Computed values

PBEsol run on manganese disulphide [Pnma, no. 62], +0.8% (001) biaxial strain finished: electronic density of states near the Fermi level (within about 0.4 eV) = 0.464 states/eV per atom, maximum site-projected spin moment = 2.132 μB, E_strained − E_unstrained = 0.940 meV atom⁻¹, mean in-plane stress σ∥ (positive = tensile) = 1.268 GPa; vs experimental value: unstrained MnS2 (pyrite, Pa-3): ordered moment = 5 μB (for Mn)